Simulation summary

compound; space group; theory; mean Sr–neighbor distance (8 nearest neighbors) [Å]
Sr3CdFe2O6; C2/m; PBE; 2.688
BaSrSi4; C2221; PBE; 3.327